Simulation summary

La3B2C2N2 [C2/m], +0.5% biaxial strain in the (100) plane by r2SCAN → lattice parameter along the a axis 13.02 Å, unit cell dimension b 3.825 Å, lattice constant c 6.713 Å, ρ 5.649 g/cm^3, mean nearest-neighbour (NN) spacing 1.802 Å, minimum first-shell distance around La 2.577 Å